compound	space group	system	theory	remark	result	experiment
Ga4CaO7	No. 15	-	r²SCAN	-	modulus of elasticity in shear 37 GPa; Young modulus 99 GPa	-
Ti8Pb8O23	No. 6	-	r2SCAN with the gap of HSE06, with independent particles	-	maximum principal long-wavelength index of refraction 2.68; oscillator energy in the single-oscillator model of refractive index dispersion 3.4 eV	-
Zn2La4O	No. 139	-	r2SCAN, for the best-conducting or the mean polarisation	above a zero of ε1 at 0.39 eV that is too damped to count	lowest plasmon excitation energy (polarization-averaged or polarized along the best-conducting direction) 11.70 eV	-
(311)-oriented Y2CaO4 surface	No. 227	-	r²SCAN	-	specific surface energy 1.37 J/m²	-
Cu2CaSi	No. 14	-	r2SCAN, Reuss's bound at 300 K	-	r2SCAN Reuss-averaged bulk modulus at room temperature 80.7 GPa	-
(10-11)-oriented Ni3Ca surface	No. 166	-	r²SCAN	-	specific surface energy 1.44 J/m²	-
(001)-oriented Cd2SiS4 surface	No. 82	-	r²SCAN	-	specific surface energy 0.52 J/m²	-
Ti2MgN3	No. 164	-	r²SCAN	-	theoretical density 4.65 g/cc; ΔE vs. competing phases -1 meV/atom; atomisation energy per atom 5.94 eV atom⁻¹; electronic DOS g(EF) 0.25 per eV per atom	-
V2SrO5	No. 59	-	Boltzmann equation in r2SCAN+U	-	proportion of κ_lat due to intermode phonon tunnelling at room temperature (Boltzmann transport, r²SCAN+U) 3.51 %; mean phonon Γ/ω (r2SCAN+U, 300 K) 1.5 %	-
ditantalum silicide (Ta2Si)	No. 62	-	r²SCAN	-	average volume per atom 16.2 Å³ per atom	-
antiperovskite SnCa3O	No. 221	-	HSE06	-	calculated minimum vertical gap between the valence and conduction bands 0.38 eV; theoretical density 3.76 g/cc; ΔE vs. competing phases -49 meV/atom	-
CuCa4	No. 12	-	r²SCAN	-	phonon-limited resistivity at room temperature along the most conductive direction (r2SCAN) 19.15 micro-ohm cm	-
Ti4CaN6	No. 63	-	HSE06	-	average volume per atom 10.5 Å³ per atom	-
Pb7GeO16	No. 71	-	Boltzmann equation in r2SCAN	without scattering by electrons	ratio of maximum to minimum directional lattice thermal conductivity at room temperature from the Boltzmann transport equation with the r2SCAN functional 1.17; lowest directional κL at room temperature (r2SCAN, phonon BTE) 5.05 W/(m·K); average lattice thermal conductivity at room temperature from the Boltzmann transport equation with r2SCAN 5.58 W/(m·K)	-
Pb2OF2	P42/nmc	-	HSE06	-	calculated VBM–CBM gap 3.84 eV	-
In3NbTi4	No. 139	-	r²SCAN	-	width of the photon-energy interval showing hyperbolic behaviour 0.00 eV; C* 6; CIE L* 80; color coordinate a* -2; b* 6; smallest eigenvalue of the plasma frequency tensor 1.57 eV	-
potassium orthomolybdate (K2MoO4)	No. 12	-	r²SCAN	-	theoretical density 3.12 g/cc; ΔE vs. competing phases -135 meV/atom; atomisation energy per atom 4.95 eV atom⁻¹	density = 3.105 g/cm³ (monoclinic, X-ray powder diffraction)
Rh6Sr5O18	No. 204	-	r²SCAN	-	magnetic moment 0.00 μ_B/atom	-
Fe2P-type Pd2Ge	-	-	linear response in r2SCAN	-	electron-phonon coupling parameter λel-ph 0.31	-
Al3Mn	No. 194	-	r2SCAN+rVV10	-	modulus of elasticity in shear 66 GPa; Young modulus 162 GPa	-
Ga4In2O9	No. 12	-	an optimally tuned hybrid (PBE-based)	-	tuned fraction of short-range exact exchange 27.8 %; spread of the Wannier function used for tuning 0.92 Å²	-
Pb2WO5	C2/m	(20-1) surface	r²SCAN	-	specific surface energy 0.38 J/m²	-
In2NiCa	No. 63	-	r2SCAN+rVV10	-	average volume per atom 21.0 Å³ per atom	-
Te3SeO8	No. 2	wavelength: 532	HSE06 with independent particles, at 532 nm	-	refractive index n at 532 nm from the HSE06 band structure (below the direct band gap) 2.20; birefringence Δn at 532 nm from the HSE06 band structure (for a photon energy below the direct gap) 0.077	-